compound; space group; system; method; remark; result
In₅As₃Sb₂; Cm; Va_As× (site 3 of 3), calculated in a cell of 30 atoms; PBEsol; -; theoretical gap between the highest occupied and lowest unoccupied levels 0.000 eV
chalcopyrite silver gallium selenide; -; (110) face, film 4.3 angstroms in thickness; PBE; -; ionization potential (IP) 6.00 eV
WSSe; R3m; free-standing 2D crystal, number of layers: 1; r²SCAN+rVV10; doubtful; electron affinity 4.02 eV
barium disilicide; P6/mmm; (11-20) face, film 16.4 angstroms in thickness; PBE; doubtful: it includes the strain energy of another functional's geometry; surface energy per unit area 0.28 J/m²
MgPbSSe; R3m; -; PET-OMat-S (machine-learned potential); -; formation energy -0.89 eV/atom
Al₃PAs₂; P3m1; (11-20) face, film 4.0 angstroms in thickness; PBE0@PBE; -; theoretical E_g 3.47 eV
K3BiS4; Cmc21; -; mBJ; -; harmonic mean of the directional hole effective masses 1.808 m_0
CoCuAl; F-43m; (110) surface, 7.7 Å film; PBEsol; -; "DOS within ~0.2 eV of E_F 0.805 states/eV per atom; spin polarization around the Fermi energy -64.85 %; largest on-site spin moment 1.667 μ_B"